Computed values

AlInB8P6Sb4 (space group Pm), -2% uniaxial strain along [010] by HSE06 hybrid DFT -> lattice constant a 6.179 Å, lattice constant b 3.483 Å, lattice constant c 14.99 Å, density 4.684 g/cm³, mean distance to the nearest neighbour 2.060 Å, shortest distance from Sb to its first shell of neighbours 2.184 Å
orthorhombic FeCo2B (space group Pnma), +1% (100) biaxial strain by MACE-MPA-0 (machine-learned potential) -> energy relative to the unstrained cell 1.855 meV/atom, mean in-plane stress, positive in tension 3.110 GPa
Pd6MnNiS8 (space group P2/m), -0.5% uniaxial strain along [100] by BEEF-vdW -> net magnetic moment 0.23 μB/atom
trigonal Al2TeSe (space group P3m1) by BEEF-vdW -> elastic constant C33 14.71 GPa, elastic constant C44 3.50 GPa, Poisson's ratio (Hill average) 0.245
triclinic C20H20AsF6O4S12 (space group P-1), pressurized to 4 GPa by rVV10 -> lowest optical phonon at the zone centre (negative if imaginary) 48.00 cm⁻¹
tetragonal CaOsCoC2 (space group I-4m2) by HSE06 hybrid DFT -> lowest optical phonon at the zone centre (negative if imaginary) 89.35 cm⁻¹
orthorhombic InGa4As3Sb2 (space group Imm2) by DFT (PBEsol) -> volume 26.1 Å³/atom
IrN2 (space group P21/c), -2.25% biaxial strain in the (100) plane by TM (remark: doubtful) -> hole mass (harmonic mean over directions) 0.426 m_e
cubic ZrAu3S4 (space group P-43m) by WC -> density of states within about 0.2 eV of the Fermi level 0.907 states/eV per atom
monoclinic AlBPSb (space group Pm) by DFT-LDA (remark: doubtful: the k-mesh, or the interpolation on it, may be too coarse) -> density of states within about 0.2 eV of the Fermi level 0.110 states/eV per atom
CaTiPb2O6 (space group F-43m) by r2SCAN meta-GGA -> median energy of the optical transitions 6.029 eV
tetragonal Ru2CoPt4Cu (space group P4/mmm) by DFT (PBEsol) -> elastic constant C11 375.3 GPa, elastic constant C12 234.3 GPa, elastic constant C13 202.4 GPa, elastic constant C33 382.2 GPa, elastic constant C44 137.8 GPa, Poisson's ratio (Hill average) 0.308